Calculated properties

| formula | symmetry | system | theory | remark | average Fermi velocity [×10⁵ m/s] |
|---|---|---|---|---|---|
| B2 RhBe | - | crystal structure from r2SCAN | r2SCAN + SOC | - | 8.47 |
| Ni₂HfSb | P6₃/mmc | crystal structure from r2SCAN | LAK | - | 3.50 |
| LaNiGa₂ | Cmmm | structure optimized with r2SCAN, axes chosen so that b > c > a | LAK | - | 4.75 |
| NiTe | R-3m | r2SCAN structure | LAK | without dispersion, so weakly bound layers or chains may lie too far apart | 5.24 |